Crystal & Case & Theory & Remark & Mean F-Mg ICOHP (added F bonded to 4 Mg) [eV] & Mean F-Mg bond order ICOBI (added F bonded to 4 Mg) \\
\hline
MgO(100), starting from the clean surface, with 2.8 O per nm² each exchanged for 2 F & A = 1.41 nm² per surface cell & r2SCAN+rVV10 & a rebuilt layer, which a real surface needn't reach; from a provisional projection & -0.98 & 0.08 \\